NbMoPt4 (Pmmm)
functional: DFT-PBEsol
lowest optical phonon at the zone centre (negative if imaginary): 78.47 cm⁻¹

CuIn2AsSe2 (I-4m2), biaxial ε∥ = +1.5%, (001) plane
functional: DFT-PBEsol
lowest optical phonon at the zone centre (negative if imaginary): 40.88 cm⁻¹

CdZn5S6 (R3m)
functional: DFT-PBEsol
lowest optical phonon at the zone centre (negative if imaginary): 34.67 cm⁻¹
mean lattice thermal conductivity at 300 K: 13.05 W/(m K)
lattice thermal conductivity across the c axis at 300 K: 15.09 W/(m K)
lattice thermal conductivity along the c axis at 300 K: 8.982 W/(m K)
mean lattice thermal conductivity at 300 K with a single isotope of each element: 14.07 W/(m K)

Zr3Rh6Fe2Co (C2/m)
functional: PET-OMat-S (machine-learned potential)
remark: not the ground state
lowest optical phonon at the zone centre (negative if imaginary): 63.91 cm⁻¹

Ag2InGaSe2Te2 (C2), biaxial ε∥ = +2%, (001) plane
functional: DFT-r2SCAN
lowest optical phonon at the zone centre (negative if imaginary): 23.39 cm⁻¹

BaCdSn (P63/mmc)
functional: WC
lowest optical phonon at the zone centre (negative if imaginary): -38.43 cm⁻¹

InGa3Sb4 (R3m)
functional: DFT-PBEsol
lowest optical phonon at the zone centre (negative if imaginary): 30.08 cm⁻¹
mean lattice thermal conductivity at 300 K: 11.58 W/(m K)
lattice thermal conductivity across the c axis at 300 K: 12.68 W/(m K)
mean lattice thermal conductivity at 300 K with a single isotope of each element: 11.72 W/(m K)

NbAuAl (P-6m2), on the lattice of HfAuAl
functional: MACE-MPA-0 (machine-learned potential)
lowest optical phonon at the zone centre (negative if imaginary): 62.95 cm⁻¹